Relaxed structures from a DFT study of interstitial N near the interface of SiO2 on Si3N4

They can include metastable forms and reference structures, such as a clean host or a free molecule. Learned potentials proposed many of the starting structures, and made any amorphous part.

A periodic cell (H11N82O75Si97, charge -2, net moment 1 μB), relaxed in r2SCAN:
265
Lattice="11.3 0 0 0 11.3 0 0.0291 0.0511 25.4063" pbc="T T T"
O 6.309 10.155 0.135
Si 6.875 8.633 0.243
N 1.8 6.481 0.338
Si 3.217 9.744 0.305
O 10.502 10.6 0.32
O 8.985 5.929 0.374
N 10.723 7.871 0.418
Si 9.632 2.262 0.688
O 4.991 5.944 0.802
N 4.192 8.381 0.813
O 11.09 2.951 0.917
N 1.676 9.28 0.866
Si 1.157 2.017 1.055
Si 6.12 4.819 1.1
N 3.784 11.16 1.077
N 8.311 3.115 1.294
Si 3.479 3.836 1.319
Si 5.516 10.929 1.279
Si 10.013 6.628 1.414
N 6.274 1.059 1.607
O 2.565 2.539 1.656
N 5.089 3.527 1.726
N 9.263 0.877 1.827
N 6.638 7.977 1.827
Si 10.621 11.136 1.888
N 11.207 5.512 1.99
Si 1.529 6.141 1.961
Si 7.78 1.614 2.08
N 0.675 0.89 2.215
N 2.713 4.965 2.324
N 7.114 5.297 2.438
Si 5.04 8.428 2.378
Si 1.311 9.2 2.572
Si 5.522 2.17 2.726
Si 8.046 3.909 2.814
N 10.986 9.773 2.844
N 5.214 10.07 2.792
N 9.162 7.12 2.901
Si 3.761 11.033 2.881
Si 7.406 6.941 2.962
H 10.273 9.062 2.968
N 1.484 7.549 3.067
N 7.078 2.562 3.412
Si 10.991 4.62 3.453
H 3.636 6.901 3.482
N 2.388 10.195 3.494
N 4.312 1.276 3.616
N 0.89 3.43 3.73
N 9.505 3.85 3.735
N 4.424 7.495 3.689
Si 0.715 1.698 3.843
Si 2.395 4.249 3.849
H 9.733 1.868 4.141
N 10.479 1.275 4.468
Si 9.675 6.72 4.545
N 11.18 5.996 4.629
N 6.845 7.388 4.582
N 2.442 5.679 4.719
Si 1.361 6.926 4.729
N 1.977 1.145 4.89
N 3.45 3.53 4.978
Si 3.54 1.867 5.107
N 8.455 5.551 5.114
Si 1.909 10.717 5.103
H 7.447 2.44 5.237
Si 5.261 7.214 5.171
Si 9.055 4.018 5.473
N 0.35 10.408 5.673
Si 10.314 0.314 5.825
N 9.291 7.775 5.848
Si 7.808 6.848 5.931
N 8.119 2.687 5.969
Si 3.326 4.993 5.963
N 4.891 5.664 6.01
N 1.864 7.704 6.206
N 3.112 10.134 6.194
H 5.602 10.701 6.243
N 8.958 10.666 6.289
H 10.876 4.997 6.408
N 4.223 1.527 6.647
N 5.089 8.281 6.555
N 10.198 4.29 6.666
Si 3.374 8.527 6.802
Si 9.335 9.072 6.917
Si 4.36 11.112 6.896
N 10.773 0.834 7.357
N 2.284 5.16 7.353
Si 5.825 5.255 7.429
N 7.023 6.552 7.396
Si 0.391 10.625 7.394
Si 7.52 2.46 7.572
N 6.114 3.535 7.611
Si 1.834 6.782 7.743
N 7.733 9.146 7.76
Si 8.045 10.886 7.786
N 6.848 0.836 7.883
Si 6.353 8.136 7.872
N 10.798 9.26 7.947
Si 4.717 2.545 8.066
N 1.665 0.17 8.151
N 0.632 3.115 8.244
Si 10.297 3.744 8.256
N 3.185 7.668 8.307
Si 0.568 1.453 8.51
N 8.967 2.676 8.534
Si 1.988 4.035 8.621
N 4.297 10.774 8.592
N 4.926 5.528 8.834
N 3.323 3.097 8.854
N 0.588 6.938 8.93
Si 5.691 0.339 9.19
N 8.92 11.149 9.236
Si 0.281 8.601 9.322
Si 4.309 6.994 9.439
Si 2.672 10.932 9.424
N 5.624 8.123 9.463
N 5.177 1.853 9.637
N 10.236 4.84 9.573
H 5.233 4.928 9.591
Si 9.434 1.459 9.696
N 1.731 9.512 9.876
N 11.128 1.331 10.071
N 1.72 4.824 10.134
H 9.432 4.719 10.172
Si 0.256 5.724 10.196
N 6.454 10.611 10.278
Si 3.635 2.235 10.39
N 2.634 0.886 10.57
Si 8.023 11.158 10.694
Si 5.825 9.124 10.849
N 10.902 8.697 10.886
N 8.334 1.555 10.997
N 3.858 6.484 11.017
H 8.795 7.063 11.008
Si 2.933 4.993 11.326
Si 1.16 9.278 11.491
Si 0.609 1.072 11.635
N 3.732 3.488 11.642
Si 9.97 7.549 11.748
N 11.153 6.246 11.819
N 4.414 9.158 11.898
O 6.966 8.699 11.954
Si 3.718 7.621 12.305
N 0.914 10.718 12.301
N 8.586 10.734 12.265
N 2.006 8.013 12.408
Si 8.896 1.16 12.572
O 1.464 2.035 12.645
N 10.489 1.53 12.69
O 2.235 5.42 12.744
Si 1.132 6.599 12.93
O 5.596 4.68 12.977
Si 7.333 9.919 13.014
N 5.988 11.035 13.048
Si 4.437 3.523 13.255
N 9.584 8.162 13.305
Si 4.517 10.22 13.315
H 10.118 9.011 13.482
O 3.226 11.129 13.572
O 7.837 1.651 13.721
O 5.218 2.186 13.658
N 4.63 7.018 13.747
Si 1.637 10.852 13.833
Si 5.983 5.928 13.923
O 7.437 6.72 13.909
Si 6.342 1.114 13.997
Si 0.217 2.034 13.954
N 0.867 3.551 14.442
O 0.79 6.898 14.503
Si 8.385 7.937 14.502
O 3.51 3.806 14.605
O 0.897 0.662 14.703
N 7.499 9.412 14.659
O 1.464 9.478 14.69
N 4.779 9.505 14.902
O 10.287 2.197 15.153
Si 4.46 7.881 15.232
O 6.172 5.153 15.354
Si 1.48 8.059 15.425
O 6.262 0.484 15.512
Si 2.177 3.449 15.511
Si 6.207 10.142 15.638
O 2.987 7.609 15.815
O 9.1 7.782 15.949
O 2.408 1.993 16.298
O 5.572 7.389 16.347
Si 10.271 2.039 16.716
O 1.659 4.498 16.719
Si 6.311 5.984 16.724
O 10.498 5.826 16.842
O 0.789 8.264 16.879
O 8.767 1.62 17.138
Si 9.29 6.816 17.222
Si 1.658 0.947 17.336
O 0.054 0.989 17.313
O 7.807 6.134 17.344
O 6.115 9.914 17.263
O 10.63 3.391 17.533
Si 0.215 4.722 17.457
O 1.965 10.611 17.464
O 5.475 5.152 17.793
Si 1.21 9.294 18.066
O 4.685 2.797 18.37
Si 7.995 1.796 18.518
O 7.273 3.25 18.63
O 9.642 7.55 18.649
Si 5.838 10.773 18.609
O 6.872 0.681 18.671
O 2.246 1.558 18.744
O 11.095 9.742 18.738
O 4.393 0.177 18.783
Si 5.799 3.91 18.75
O 0.447 5.2 18.983
Si 3.807 1.653 19.114
O 2.073 8.427 19.189
Si 9.982 8.876 19.528
O 9.05 1.502 19.708
O 8.57 9.615 19.789
O 6.034 9.856 19.949
O 5.715 4.607 20.208
O 3.828 6.586 20.201
Si 0.699 5.026 20.548
Si 2.497 7.503 20.467
O 3.902 2.148 20.659
O 1.793 3.841 20.726
Si 7.371 9.861 20.861
O 1.327 6.476 20.987
O 10.609 8.762 21.044
Si 4.815 5.625 21.08
Si 8.963 1.005 21.236
O 10.634 4.598 21.374
Si 3.098 3.268 21.49
O 7.661 11.34 21.516
O 10.236 0.084 21.622
O 2.896 8.491 21.709
O 8.946 2.422 22.038
O 3.942 4.575 21.97
O 5.777 6.544 21.981
O 7.276 8.716 22.015
Si 10.838 9.972 22.126
O 1.116 10.281 22.372
Si 10.023 3.557 22.491
O 2.639 2.469 22.797
Si 6.805 7.407 22.871
O 11.262 2.674 23.017
Si 2.192 9.222 22.954
O 8.081 6.478 23.276
O 10.134 9.466 23.491
Si 1.393 2.932 23.681
O 9.31 4.312 23.741
O 1.437 4.615 23.761
O 1.284 8.154 23.781
O 3.677 6.554 24.002
O 3.225 9.841 24.057
N 6.112 7.793 24.393
Si 8.316 5.371 24.453
Si 2.539 5.508 24.573
H 9.524 1.816 24.729
O 1.507 1.865 24.9
O 6.902 4.778 25.029
Si 4.7 7.179 25.135
Si 9.966 9.277 25.082
O 3.367 4.245 25.174
O 8.445 8.894 25.342
Si 1.079 7.999 25.374

A periodic cell (H11N82O75Si97, charge +1), relaxed in r2SCAN:
265
Lattice="11.3 0 0 0 11.3 0 0.0291 0.0511 25.4063" pbc="T T T"
O 6.321 10.17 0.135
Si 6.888 8.65 0.238
N 1.81 6.492 0.319
Si 3.223 9.766 0.3
O 10.519 10.609 0.316
O 9.013 5.907 0.369
N 10.734 7.882 0.401
Si 9.637 2.264 0.676
O 4.994 5.958 0.796
N 4.199 8.397 0.801
O 11.093 2.955 0.925
N 1.685 9.289 0.864
Si 1.164 2.026 1.056
Si 6.125 4.832 1.079
N 3.789 11.176 1.085
N 8.309 3.112 1.277
Si 3.489 3.843 1.306
Si 5.523 10.937 1.275
Si 10.03 6.633 1.392
N 6.277 1.064 1.613
O 2.568 2.554 1.667
N 5.097 3.537 1.72
N 9.274 0.884 1.833
N 6.646 7.99 1.826
Si 1.543 6.148 1.939
Si 10.629 11.138 1.877
N 11.223 5.52 1.984
Si 7.786 1.613 2.071
N 0.684 0.896 2.222
N 2.728 4.977 2.319
N 7.119 5.302 2.426
Si 5.043 8.438 2.361
Si 1.314 9.204 2.557
Si 5.53 2.182 2.718
Si 8.047 3.91 2.786
N 10.991 9.78 2.849
N 5.219 10.075 2.795
Si 7.413 6.943 2.938
N 9.17 7.111 2.897
H 10.28 9.06 2.935
Si 3.77 11.036 2.871
N 1.489 7.554 3.059
N 7.088 2.569 3.413
Si 10.998 4.618 3.429
H 3.647 6.897 3.461
N 2.395 10.196 3.493
N 4.316 1.281 3.623
N 0.897 3.433 3.734
N 9.51 3.847 3.713
N 4.424 7.502 3.683
Si 0.721 1.704 3.828
Si 2.402 4.252 3.83
H 9.722 1.813 4.059
N 10.48 1.291 4.468
Si 9.676 6.705 4.53
N 11.183 5.989 4.636
N 6.853 7.366 4.583
N 2.445 5.681 4.716
Si 1.358 6.922 4.7
N 1.969 1.146 4.911
N 3.449 3.528 4.981
Si 3.539 1.866 5.088
N 8.473 5.526 5.139
Si 5.266 7.207 5.146
Si 1.914 10.716 5.076
H 7.438 2.424 5.224
Si 9.062 3.98 5.433
N 0.345 10.4 5.656
Si 10.293 0.296 5.78
N 9.279 7.765 5.845
Si 3.33 4.988 5.94
Si 7.806 6.819 5.922
N 8.109 2.665 5.967
N 4.891 5.66 6.016
N 1.86 7.7 6.2
N 3.107 10.128 6.204
H 5.633 10.693 6.227
N 8.942 10.671 6.312
H 10.916 4.904 6.35
N 10.231 4.206 6.623
N 5.088 8.269 6.558
N 4.22 1.515 6.658
Si 3.372 8.507 6.779
Si 9.3 9.058 6.891
Si 4.381 11.097 6.857
N 10.766 0.819 7.327
N 2.285 5.152 7.346
Si 5.823 5.251 7.419
N 7.027 6.54 7.406
Si 0.383 10.602 7.355
Si 7.516 2.448 7.558
N 6.109 3.52 7.639
Si 1.823 6.779 7.715
N 7.729 9.143 7.794
Si 8.046 10.87 7.812
N 6.853 0.825 7.922
Si 6.347 8.118 7.861
N 10.76 9.279 7.939
Si 4.709 2.533 8.049
N 1.664 0.155 8.129
Si 10.278 3.736 8.226
N 0.619 3.114 8.289
N 3.167 7.665 8.315
Si 0.575 1.457 8.396
N 8.969 2.646 8.55
Si 1.983 4.051 8.607
N 4.319 10.757 8.583
N 4.917 5.507 8.834
N 3.294 3.068 8.868
N 0.555 6.941 8.899
Si 5.705 0.329 9.201
Si 0.221 8.582 9.278
Si 2.712 10.826 9.311
N 8.904 11.166 9.306
Si 4.292 6.973 9.428
N 5.612 8.109 9.466
N 10.223 4.81 9.555
H 5.291 4.95 9.594
Si 9.447 1.458 9.716
N 5.15 1.831 9.661
N 1.694 9.507 9.854
N 11.17 1.226 10.032
H 9.322 4.904 10
N 1.697 4.861 10.099
Si 0.222 5.732 10.153
N 6.458 10.63 10.327
Si 3.628 2.235 10.362
N 2.656 0.791 10.546
Si 5.823 9.106 10.839
Si 8.031 11.176 10.771
H 8.753 7.043 10.909
N 10.857 8.682 10.865
N 3.833 6.425 11.021
N 8.485 1.595 11.11
Si 1.054 0.792 11.217
Si 2.861 4.981 11.322
Si 1.121 9.2 11.443
N 3.489 3.362 11.715
Si 9.895 7.52 11.704
N 1.008 2.485 11.798
N 11.106 6.244 11.782
N 4.392 9.087 11.875
O 6.96 8.704 11.955
N 0.851 10.706 12.22
Si 3.693 7.562 12.302
N 1.971 8.01 12.415
N 8.471 10.809 12.409
Si 8.583 1.209 12.747
O 2.146 5.401 12.742
O 0.492 3.005 12.852
Si 1.058 6.604 12.909
Si 7.24 9.88 13.077
N 5.871 10.995 13.065
O 5.215 4.513 13.189
N 9.435 8.084 13.254
Si 4.455 10.109 13.305
Si 4.043 3.378 13.409
O 3.125 10.989 13.494
O 9.884 1.517 13.626
O 7.389 1.839 13.64
H 10.042 8.838 13.564
N 4.525 6.961 13.758
Si 1.56 10.756 13.764
O 4.763 2.024 13.88
O 7.28 6.579 13.863
Si 5.81 5.805 13.991
Si 6.037 1.07 14.062
Si 11.27 2.01 14.171
O 1.017 0.83 14.372
O 0.658 6.901 14.467
Si 8.255 7.783 14.47
O 2.829 3.552 14.558
N 7.392 9.286 14.68
O 1.171 9.513 14.707
N 4.683 9.452 14.897
Si 4.348 7.838 15.234
O 6.051 5.091 15.434
Si 1.323 8.052 15.431
O 6.183 0.387 15.531
N 0.083 2.912 15.555
O 2.844 7.637 15.736
Si 6.121 10.039 15.667
Si 1.846 3.239 15.852
O 9.063 7.57 15.859
O 5.436 7.344 16.348
O 2.377 1.835 16.516
O 1.625 4.534 16.836
Si 6.194 5.965 16.789
O 0.71 8.191 16.912
O 9.008 1.995 17.004
Si 10.602 2.277 17.016
O 10.378 5.658 17.002
Si 9.202 6.747 17.253
O 6.036 9.792 17.265
O 0.084 0.917 17.413
O 7.692 6.136 17.382
Si 1.687 0.783 17.598
O 1.979 10.472 17.553
Si 0.261 4.828 17.737
O 5.36 5.167 17.867
O 10.94 3.385 18.132
Si 1.197 9.155 18.151
O 7.065 0.599 18.268
Si 8.065 1.843 18.345
O 4.582 2.841 18.409
O 7.199 3.208 18.516
Si 5.933 10.794 18.546
O 9.575 7.552 18.619
O 4.524 0.253 18.745
Si 5.752 3.902 18.78
O 11.099 9.675 18.774
O 2.268 1.395 18.978
O 0.601 5.53 19.127
Si 3.853 1.642 19.219
O 2.073 8.299 19.232
O 9.057 1.494 19.57
Si 9.953 8.837 19.556
O 8.57 9.618 19.783
O 6.086 9.955 19.925
O 5.777 4.574 20.244
O 3.897 6.571 20.254
Si 2.587 7.491 20.57
O 4.005 2.149 20.741
O 1.892 3.887 20.709
Si 0.815 5.109 20.682
Si 7.396 9.907 20.872
Si 9.01 1.034 21.128
Si 4.889 5.606 21.128
O 10.582 8.717 21.062
O 1.465 6.498 21.236
O 10.719 4.641 21.401
O 7.692 0.111 21.453
O 10.259 0.073 21.509
Si 3.159 3.279 21.536
O 2.992 8.57 21.72
O 9.017 2.465 21.892
O 4.02 4.565 22.029
O 5.861 6.541 21.989
O 7.279 8.771 22.024
Si 10.842 9.977 22.096
O 1.123 10.283 22.316
Si 10.054 3.575 22.468
O 2.636 2.463 22.801
Si 6.85 7.442 22.883
Si 2.218 9.271 22.948
O 11.264 2.672 23.027
O 8.138 6.535 23.294
O 10.137 9.522 23.477
Si 1.395 2.932 23.688
O 9.288 4.303 23.7
O 1.448 4.617 23.747
O 1.311 8.195 23.769
O 3.691 6.566 23.986
O 3.226 9.904 24.06
Si 8.333 5.383 24.436
N 6.127 7.809 24.393
Si 2.552 5.517 24.553
H 9.537 1.81 24.719
O 1.515 1.867 24.907
O 6.912 4.804 25.014
Si 4.711 7.192 25.122
Si 9.975 9.295 25.064
O 3.372 4.253 25.164
O 8.46 8.906 25.343
Si 1.093 8.014 25.355

A periodic cell (H11N82O75Si97, charge +1), relaxed in r2SCAN:
265
Lattice="11.3 0 0 0 11.3 0 0.0291 0.0511 25.4063" pbc="T T T"
O 6.333 10.135 0.115
Si 6.902 8.615 0.221
N 1.829 6.47 0.317
Si 3.239 9.731 0.282
O 10.538 10.58 0.311
O 9.005 5.91 0.374
N 10.751 7.862 0.419
Si 9.672 2.247 0.661
O 5.011 5.933 0.793
N 4.216 8.368 0.794
O 11.12 2.944 0.931
N 1.704 9.265 0.86
Si 1.188 2.009 1.036
Si 6.141 4.807 1.072
N 3.806 11.145 1.07
N 8.338 3.088 1.258
Si 3.509 3.826 1.298
Si 5.541 10.91 1.253
Si 10.042 6.614 1.391
N 6.297 1.038 1.588
O 2.589 2.536 1.658
N 5.116 3.514 1.713
N 9.303 0.866 1.823
N 6.661 7.963 1.819
Si 1.564 6.13 1.933
Si 10.657 11.117 1.865
Si 7.809 1.586 2.042
N 11.241 5.507 1.978
N 0.712 0.877 2.205
N 2.752 4.963 2.315
Si 5.06 8.412 2.347
N 7.136 5.275 2.427
Si 1.339 9.185 2.554
Si 5.553 2.155 2.697
Si 8.069 3.882 2.761
N 5.239 10.052 2.779
Si 7.432 6.918 2.926
N 9.185 7.088 2.904
H 10.308 9.05 2.935
N 11.019 9.77 2.855
Si 3.79 11.015 2.858
N 1.512 7.536 3.057
N 7.114 2.539 3.386
Si 11.02 4.611 3.42
H 3.675 6.867 3.446
N 2.424 10.173 3.498
N 4.34 1.261 3.606
N 0.916 3.423 3.726
N 9.523 3.856 3.703
N 4.444 7.481 3.671
Si 0.746 1.693 3.805
Si 2.423 4.24 3.823
H 9.734 1.744 4.011
N 10.511 1.282 4.453
Si 9.707 6.71 4.534
N 11.205 5.979 4.63
N 6.875 7.323 4.583
N 2.455 5.661 4.717
Si 1.38 6.91 4.697
N 1.991 1.135 4.889
N 3.475 3.518 4.97
Si 3.558 1.855 5.065
H 7.487 2.414 5.144
Si 5.274 7.187 5.138
Si 1.932 10.709 5.073
N 8.523 5.528 5.193
Si 9.1 3.959 5.418
N 0.381 10.398 5.682
Si 10.339 0.292 5.77
N 9.311 7.775 5.844
N 8.133 2.652 5.912
Si 3.332 4.97 5.946
Si 7.836 6.837 5.94
N 4.884 5.671 6.018
N 1.879 7.681 6.197
H 10.974 4.883 6.322
N 3.083 10.138 6.251
H 5.583 10.655 6.323
N 8.981 10.669 6.275
N 5.091 8.263 6.539
N 4.216 1.52 6.642
N 10.282 4.195 6.609
Si 3.371 8.506 6.777
Si 9.349 9.071 6.898
Si 4.334 11.119 6.917
N 10.8 0.839 7.303
N 2.293 5.129 7.361
Si 5.828 5.27 7.414
N 7.036 6.554 7.404
Si 0.425 10.631 7.388
Si 7.499 2.47 7.484
N 6.107 3.546 7.544
Si 1.848 6.764 7.722
N 7.736 9.149 7.732
Si 8.022 10.879 7.728
N 6.84 0.839 7.834
Si 6.363 8.132 7.858
Si 4.731 2.554 8.002
N 10.806 9.29 7.958
Si 10.274 3.776 8.242
N 1.643 0.209 8.263
N 0.602 3.119 8.344
N 3.193 7.667 8.303
Si 0.499 1.456 8.499
N 8.925 2.718 8.487
Si 2.001 4.033 8.645
N 4.283 10.848 8.647
N 4.944 5.528 8.84
N 3.34 3.074 8.864
N 0.611 6.933 8.925
Si 5.729 0.375 9.181
N 8.851 11.179 9.205
Si 0.278 8.58 9.299
Si 4.325 7.002 9.433
Si 2.705 10.894 9.44
N 5.63 8.147 9.452
Si 9.312 1.498 9.628
N 5.286 1.92 9.599
N 10.235 4.858 9.562
H 5.33 4.985 9.606
N 1.758 9.507 9.895
N 10.984 1.236 10.017
H 9.352 4.931 10.048
N 1.736 4.82 10.154
Si 0.268 5.726 10.199
N 6.446 10.641 10.285
Si 3.845 2.385 10.387
N 2.902 0.918 10.685
Si 8.012 11.165 10.699
Si 5.839 9.139 10.847
N 10.911 8.662 10.867
N 8.319 1.585 10.996
N 3.872 6.507 11.015
H 8.794 7.04 11.036
Si 2.957 5.03 11.34
O 1.824 1.551 11.413
Si 1.164 9.195 11.487
Si 0.309 0.846 11.558
N 3.788 3.535 11.67
N 11.175 6.243 11.825
Si 9.97 7.532 11.769
O 7.006 8.742 11.934
N 4.431 9.175 11.894
Si 3.755 7.63 12.319
N 0.815 10.64 12.289
N 8.619 10.777 12.268
N 2.026 8.007 12.424
Si 8.894 1.201 12.553
N 10.553 1.598 12.69
O 2.269 5.431 12.761
Si 1.147 6.586 12.95
O 5.656 4.726 12.971
Si 7.359 9.935 13.03
N 6.01 11.059 13.045
Si 4.522 3.575 13.29
N 9.605 8.186 13.307
Si 4.535 10.235 13.322
H 10.189 8.993 13.509
O 3.162 11.08 13.503
O 5.283 2.208 13.612
O 7.889 1.675 13.731
N 4.66 7.049 13.744
Si 1.596 10.755 13.818
Si 6.03 5.972 13.933
O 7.473 6.761 13.889
Si 6.38 1.129 14.01
Si 0.017 1.968 14.174
N 1.068 3.252 14.164
O 0.789 6.86 14.513
Si 8.415 7.956 14.528
O 0.821 0.606 14.595
O 3.58 3.797 14.624
O 1.397 9.43 14.693
N 7.519 9.434 14.667
N 4.788 9.539 14.904
Si 4.472 7.906 15.241
O 10.157 2.222 15.255
O 6.206 5.188 15.349
Si 2.196 3.323 15.415
O 6.293 0.506 15.512
Si 1.465 8.014 15.461
Si 6.224 10.163 15.667
O 2.993 7.614 15.788
O 9.135 7.781 15.957
O 2.429 1.878 16.218
O 5.581 7.412 16.341
O 1.517 4.367 16.529
Si 6.31 5.999 16.741
Si 10.216 1.999 16.85
O 10.466 5.778 16.839
O 0.789 8.225 16.901
O 8.737 1.506 17.202
Si 9.295 6.81 17.245
Si 1.693 0.908 17.346
O 0.085 0.973 17.251
O 6.125 9.934 17.276
Si 0.18 4.669 17.444
O 7.798 6.164 17.358
O 1.964 10.576 17.449
O 10.556 3.362 17.617
O 5.454 5.144 17.767
Si 1.213 9.266 18.092
O 4.682 2.78 18.342
Si 7.95 1.779 18.574
O 7.267 3.249 18.582
Si 5.813 10.757 18.65
O 6.81 0.693 18.743
O 2.254 1.576 18.717
Si 5.788 3.902 18.731
O 9.673 7.536 18.656
O 11.096 9.737 18.731
O 4.356 0.147 18.775
O 0.554 5.148 18.928
Si 3.819 1.643 19.114
O 2.091 8.41 19.186
Si 9.985 8.873 19.538
O 9.03 1.51 19.738
O 8.566 9.605 19.775
O 6.028 9.828 19.967
O 5.72 4.592 20.185
O 3.844 6.568 20.197
Si 0.733 4.994 20.521
Si 2.514 7.48 20.468
O 3.929 2.131 20.651
O 1.83 3.818 20.72
Si 7.379 9.845 20.868
O 1.331 6.455 20.956
O 10.621 8.759 21.041
Si 4.835 5.61 21.076
Si 8.96 0.996 21.267
O 10.655 4.561 21.321
Si 3.133 3.252 21.493
O 7.665 11.321 21.527
O 10.244 0.078 21.62
O 2.907 8.474 21.701
O 3.974 4.559 21.973
O 5.809 6.523 21.968
O 7.306 8.697 22.014
O 8.952 2.412 22.064
Si 10.853 9.97 22.123
O 1.131 10.279 22.361
Si 10.05 3.544 22.471
O 2.674 2.447 22.795
Si 6.836 7.384 22.857
Si 2.207 9.219 22.938
O 11.291 2.657 22.989
O 8.116 6.464 23.267
O 10.148 9.455 23.484
Si 1.417 2.914 23.658
O 9.366 4.31 23.736
O 1.459 4.598 23.743
O 1.299 8.151 23.769
O 3.702 6.541 23.981
O 3.243 9.833 24.043
Si 8.351 5.355 24.435
N 6.142 7.769 24.383
Si 2.564 5.492 24.544
H 9.587 1.784 24.708
O 1.525 1.854 24.888
O 6.934 4.765 25.017
Si 4.725 7.162 25.111
Si 9.989 9.262 25.068
O 3.391 4.233 25.158
Si 1.104 7.987 25.356
O 8.476 8.878 25.361
